Computed values

CoO6SnW (#60) / r2SCAN+U+rVV10 / maximum local magnetic moment 2.62 μ_B / spontaneous magnetization 0.00 T / lowest energy among non-FM spin configurations, referenced to FM -2 meV per magnetic atom
CrHf2 (#129) / r2SCAN+rVV10 / net magnetization 0.0 μB per atom
Mo2O5Si (#5) / r²SCAN / D_calc 5.36 g/cm³ / ΔE vs. competing phases 34 meV atom⁻¹ / cohesive energy of the solid 6.05 eV/atom / DOS(EF) 0.08 per eV per atom
Ba3P3Ru (#129) / r²SCAN / ΔEf -0.9 eV/atom
Cu2S (#178), spin-restricted / r2SCAN+rVV10 / D_calc 5.58 g/cm³ / cohesive energy of the solid 3.93 eV/atom / DOS(EF) 0.017 per eV per atom [measured: Cu2S (phase not stated): density = 5.8 g/cm³ (298 K), cohesive energy = 3.55 eV per atom (heats of formation)]
Cr3Mg2MoTe8 (#166) / r2SCAN+rVV10 / ΔEf -0.5 eV/atom
In6Nb7Ru5Sn9 (#25), spin-restricted / r²SCAN / ΔEf -0.1 eV/atom
Ag4Ca3Si3 (#38) / r²SCAN / D_calc 5.22 g/cm³ / ΔE vs. competing phases 25 meV atom⁻¹ / cohesive energy of the solid 3.55 eV/atom / DOS(EF) 0.29 per eV per atom